Q: What does r²SCAN give for Cs2MnH9 in P63/mmc?
A: The decomposition energy per H2 released is -0.01 eV per molecule and the first-stage gravimetric H2 release capacity is 0.92 %.

Task: estimate the r²SCAN result for IrScH6 in No. 166 (remark: the crystal is unstable).
Answer: decomposition energy per H2 released -0.54 eV per molecule